Computed values

Compound & Space group & System & Functional & Result & measured \\
\hline
MoAsTe2 & P-3m1 & - & HSE & computed band gap 0.97 eV & - \\
Cu2Ti3O8 & C2/m & (31-1)-oriented surface & r²SCAN+U+rVV10 & surface energy 0.90 J/m² & - \\
BaCaZn & P4/nmm & (001)-oriented surface, slab: large & RPBE & adsorption energy of H by RPBE -0.44 eV; adsorption energy of NH2 by RPBE -0.58 eV; adsorption energy of H less that of NH2 by RPBE 0.13 eV & - \\
TiO2 & C2/m & - & HSE & computed band gap 3.81 eV & TiO2 (phase not stated): band gap 3.1 eV (298 K) \\